Computed values

- silicon at a Σ7 (0001) twist boundary in hexagonal close-packed ruthenium, 0.75 at/nm² of solute: r²SCAN (remark: this method missed its lab check) E_seg at the most stable site (reference: most stable site in bulk Ru, negative = bound) -0.62 eV